Simulation summary

crystal & system & theory & remark & result \\
\hline
amorphous In-Ga-Zn oxide (In:Ga:Zn = 3:1:2) & O atom (bonded to 1 In and 2 Ga; 2.70 Å from the defect) at an O vacancy (charge 0; the missing O was bonded to 4 In; nearest metals In at 2.0 Å, In at 2.1 Å, In at 2.2 Å, In at 2.6 Å and Ga at 3.5 Å) & HSE06 on r2SCAN geometries & such values missed their lab check; a learned potential made the glass; includes a lasting rearrangement of the glass & quadrupole coupling C_Q of ¹⁷O 5.68 MHz \\
MoO₂Br₂/SiHCl₃/H₂ thermal ALD of MoSi₂ (dosed in that order) on Si-terminated t-MoSi₂(112) (t = tetragonal) & doses: 10 Pa for 2 s then 100 Pa for 10 s then 100 Pa for 10 s, with 5 s purges & a mean-field microkinetic model on optB88-vdW//rev-vdW-DF2 (worse than guessing on published processes) & this model missed its lab check; some by-products' volatility is assumed; saturation is unsure, as dense layers rebuild the surface; no growth of MoSi2, with solid SiO2 favoured; that may be false, as this functional puts deposition too far uphill & net Mo growth per cycle (300 °C) 0.00 atoms/nm²; net Si growth per cycle (300 °C) 0.0064 atoms/nm² \\
gaseous Co(allyl) & name: (allyl)cobalt & G0W0@ωB97X-D3(BJ)//ωB97X-D3(BJ) & not checked against measurements & binding energy of occupied level 7 (counted from the highest, with levels of like energy grouped) 9.7 eV; binding energy of occupied level 8 (counted from the highest, with levels of like energy grouped) 9.9 eV; binding energy of occupied level 9 (counted from the highest, with levels of like energy grouped) 11.1 eV; binding energy of occupied level 10 (counted from the highest, with levels of like energy grouped) 11.2 eV; binding energy of occupied level 11 (counted from the highest, with levels of like energy grouped) 12.7 eV; binding energy of occupied level 12 (counted from the highest, with levels of like energy grouped) 12.8 eV \\
interstitial hydrogen near the interface between SiO₂ and Ge(001) & 5.6 Å into the amorphous SiO2 from interface 2, bonded to 1 O at charge +1, bonded to 1 Si at charge -1, Fermi level at the VBM of Ge, against H2 molecules & r2SCAN meta-GGA & one site in one model; its depth differs with its charge; not checked against measurements & formation energy (charge +1) 0.70 eV \\